Computed values

crystal; symmetry; method; mean distance from Lu to its 3 nearest neighbours [Å]
Lu5SbTeO12; P1; HSE06+D3; 2.208